According to HSE06, the point defect V_Ge (q = 0) in cubic iridium germanide IrGe2 [Fm-3m] (24-atom supercell, Ge-rich conditions) (remark: doubtful: it includes the strain energy of another functional's geometry) has a formation energy of 1.68 eV.
At the LDA level, the point defect F_i (q = 0) in rhombohedral calcium indium tin oxide CaIn2SnO6 [R3] (calculated in a cell of 30 atoms) shows a net spin moment of the cell of 1 μB and a largest spin moment on one atom of 0.130 μB.
At the EAM (force field) level, Zr4PtCu [I422] shows a volume of 19.6 Å³ per atom.
At the LDA level, the (001) facet of tetragonal NbMo2 intermetallic [I4/mmm] (9.5 Å thin film) shows a work function of 4.21 eV.
At the PBEsol level, the point defect V_Co (q = 0) in tetragonal scandium iridium cobalt boride ScIrCoB2 [I-4m2] (25-atom supercell, referenced to the pure elements) shows a formation energy of 2.33 eV.
According to PBEsol, the point defect Co_Fe in monoclinic lithium iron aluminum oxide LiFeAl2O6 [C2/m] (1 of 5 replaced) (remark: not the ground state; doubtful: two programs disagree under PBEsol) has a substitution energy of 1.58 eV.
At the HSE06 level, the point defect Li_Na in rhombohedral NaGeP [R3m] (1 of 16 replaced) shows a computed widest gap near the Fermi level of 1.208 eV and a computed gap between filled and empty levels of 1.208 eV.
According to r²SCAN+SOC, the point defect Zr_Sb (q = 0) in monoclinic zirconium aluminum tin antimonide Zr10AlSnSb4 [C2] (32-atom supercell, referenced to the pure elements) (remark: doubtful: it includes the strain energy of another functional's geometry) has a formation energy of 2.98 eV.
At the Stillinger-Weber (force field) level, monoclinic Cd4HgS2Te2Se [Cm] shows a volume of 28.8 Å³ per atom.
At the r2SCAN level, orthorhombic GdY2Zn6Al6 intermetallic [Fmmm] shows a density of states within about 0.4 eV of the Fermi level of 0.260 states/eV per atom, a spin polarisation near the Fermi level of -4.10 %, a largest spin moment on one atom of 7.200 μB and an energy of mixing from YZn2Al2 and GdZn2Al2 in the I4/mmm structure of 0.047 meV/atom.
At the PET-OMat-S (machine-learned potential) level, trigonal V2Ru intermetallic [P-3m1] shows a shear modulus (Hill average) of 95.02 GPa, a Young's modulus (Hill average) of 249.5 GPa, an elastic constant C11 of 355.1 GPa, an elastic constant C12 of 177.4 GPa, an elastic constant C13 of 151.4 GPa and an elastic constant C33 of 331.6 GPa.
At the HSE12s level, hexagonal NbAuAl intermetallic [P-6m2] shows a computed band gap of 0.00 eV.